Calculated properties

formula	space group	system	functional	remark	result
MoWS$_3$Te	-	free-standing 2D crystal, both in-plane lattice constants changed by +0.8%	PBEsol	-	calculated bandgap 1.37 eV
trigonal BiSF	No. 156	-	rev-vdW-DF2	-	heat of formation -1.34 eV/atom
tetragonal Sn$_2$Os$_2$Pu	No. 139	-	PET-OMat-S (machine-learned potential)	-	min. optical phonon freq. at Γ (imag. as negative) -31.56 cm⁻¹
triclinic C$_{16}$H$_{20}$S$_2$	No. 2	pressure: 4 GPa	CHGNet 0.3.0+D3(BJ) (machine-learned potential)	-	average volume per atom 7.1 Å³/atom
rhombohedral Sn$_4$SO$_7$	No. 146	-	r2SCAN	doubtful: it includes the strain energy of another functional's geometry	heat of formation -1.46 eV/atom
tetragonal Al$_2$Ga$_3$As$_2$Sb$_3$	No. 119	-	r2SCAN	-	conduction-band effective mass 0.06 m0
monoclinic In$_2$PAs	No. 6	-	r2SCAN	-	conduction-band effective mass 0.04 m0
rock-salt YSb	Fm-3m	on the lattice of USb	LDA	-	calculated bandgap 0.00 eV